Computed values

Calculations on gaseous Li(allyl) with PBE0-D3(BJ) yield a minimum Li-C distance from the central atom to a ligand of 2.020 Å, a r_max(Li–C), central atom to ligand of 2.067 Å, an intrinsic atomic orbital charge on the central Li of 0.92 e and a Q_Bader of the central Li of 0.88 e.
Calculations on gaseous Li(allyl)⁺ (doublet, cation of: (allyl)lithium) with ωB97X-D3(BJ) yield a shortest centre–ligand Li–C bond distance of 2.223 Å and a maximum Li–C distance (central atom to ligand) of 2.393 Å.
With PBE0-D3(BJ), we obtain for gaseous Li(iPrCp) a minimum Li-C distance from the central atom to a ligand of 2.078 Å, a r_max(Li–C), central atom to ligand of 2.098 Å, an intrinsic atomic orbital charge on the central Li of 0.93 e and a Q_Bader of the central Li of 0.87 e.